{"formula": "TlIn", "sg": "No. 166", "case": "In-site Mg, 1-in-16 replacement", "xc": "PET-OMAD-S (machine-learned potential)", "substitution energy E_sub [eV]": -0.08}
{"formula": "B1 scandium monophosphide", "case": "Sc-site Y, 1-in-16 replacement", "xc": "DFT-PBEsol", "substitution energy E_sub [eV]": -0.03}
{"formula": "ordered In0.5Ga0.5As", "sg": "No. 38", "case": "Ga-site Hg (site 1 of 2), 1-in-8 replacement", "xc": "SevenNet-0+D3(BJ) (machine-learned potential)", "substitution energy E_sub [eV]": 0.96}
{"formula": "ordered W0.25Mo0.75Se2", "sg": "No. 25", "case": "Mo-site Ta (site 1 of 3), 1-in-6 replacement", "xc": "DFT (r2SCAN)", "remark": "doubtful: it includes the strain energy of another functional's geometry", "substitution energy E_sub [eV]": -0.38}
{"formula": "TiCoSi", "sg": "P31m", "case": "Bi substituting for Si (next to 3 Co and 6 Ti), 1 in 9", "xc": "DFT (LDA)", "remark": "doubtful: it includes the strain energy of another functional's geometry", "substitution energy E_sub [eV]": 3.28}
{"formula": "6H-SiC", "sg": "P63mc", "case": "Bi substituting for Si (site 1 of 3), 1 in 24", "xc": "PET-OMat-S (machine-learned potential)", "substitution energy E_sub [eV]": 5.50}
{"formula": "elemental tantalum", "sg": "No. 229", "case": "Nb substitutional, 1-in-32 replacement", "xc": "DFT (r2SCAN)", "substitution energy E_sub [eV]": -0.02}
{"formula": "TiSnS2Se2", "sg": "No. 10", "case": "Sn-site Al, 1-in-4 replacement", "xc": "PET-OMat-S (machine-learned potential)", "remark": "doubtful: it includes the strain energy of another functional's geometry", "substitution energy E_sub [eV]": -1.09}
{"formula": "zinc-blende gallium mononitride", "sg": "No. 216", "case": "N-site O, 1-in-16 replacement", "xc": "MACE-MPA-0+D3(BJ) (machine-learned potential)", "substitution energy E_sub [eV]": -1.88}
{"formula": "In2B2AsP3", "sg": "No. 6", "case": "In-site Ge (next to 1 As and 3 P), 1-in-8 replacement", "xc": "DFT-PBEsol", "substitution energy E_sub [eV]": -0.31}
{"formula": "Be4ReGa", "sg": "F-43m", "case": "Cd substituting for Ga, 1 in 4", "xc": "WC", "remark": "doubtful: it includes the strain energy of another functional's geometry", "substitution energy E_sub [eV]": 1.22}
{"formula": "D024 HfPt3", "case": "Hf-site Nb (site 1 of 2), 1-in-8 replacement", "xc": "DFT-PBEsol", "substitution energy E_sub [eV]": 2.10}